First-principles data

Compound	System	Functional	Result
O/Rh(111) penetration TS	1.8 O atoms/nm², between its most stable site on the surface and that up to 2.15 Å deep	rev-vdW-DF2	max. host atom displacement 0.98 Å; energy penalty for host lattice deformation 1.78 eV
O/Ru(0001) penetration TS	the most weakly bound atom of an adsorbed layer of 5.2 O atoms/nm² (3 per cell), with the others left on the surface, between its most stable site on the surface and that up to 2.15 Å deep	rev-vdW-DF2	maximum displacement of a substrate atom due to all O atoms in the supercell 1.16 Å; substrate deformation energy per supercell caused by all its O atoms 2.95 eV